Compound, Symmetry, Method, Remark, ΔE_mix vs. I4/mmm Mg₃Al and I4/mmm Au₃Al [meV per atom]
MgAu2Al, I4/mmm, PET-MAD-S 1.6 (machine-learned potential), doubtful: the cell and its end members may not have kept one structure, -352.5